Within r²SCAN, orthorhombic Sr$_{3}$CuAg$_{2}$ in #62 is found to have a Sr 4d PDOS at E$_{F}$ (states/eV/Sr atom) of 0.54, a Cu 3d PDOS at E$_{F}$ (states/eV/Cu atom) of 0.054 and an Ag 4d PDOS at E$_{F}$ (states/eV/Ag atom) of 0.025.